DFT (PBEsol) predicts that divanadium carbide (#164) has a bulk modulus of 238 GPa. In experiments on NbC (Fm-3m) at ambient pressure, the bulk modulus is 296 GPa. PET-OMAD-S (machine-learned potential) gives rock-salt NbC (Fm-3m) (at 4 GPa) a bulk modulus of 284 GPa. PET-OMAD-S (machine-learned potential) gives Ni2ZrSi2 (#139) a bulk modulus of 167 GPa. DFT (PBEsol) gives A15 V3Pt (Pm-3n) a bulk modulus of 241 GPa.